Crystal  Symmetry  System  Method  Result
trigonal SnNiTeO6  P-31c  neutral Va_O, O-rich conditions  r²SCAN+U  defect formation enthalpy ΔHf 3.3 eV
cubic Ga8Au3Pt  Pm-3m  -  r²SCAN  heat of formation -0.3 eV per atom
rhombohedral FeCuO3  R-3  -  r²SCAN+U+rVV10  shear modulus μ 93 GPa; elastic modulus 244 GPa
monoclinic In6S7  P2_1/m  (10-2)-oriented surface  r²SCAN  non-dissociative CH4 adsorption energy with the r2SCAN functional -0.09 eV